* benzotriazole adsorbed on bare cubic TaN(100), distorted, adsorbed without dissociation, 0.65/nm²: vdW-DF2 (remark: the thin slab distorts; the surface is metastable, as it has a lower form) shortest bond from adsorbate N to surface Ta 2.13 Å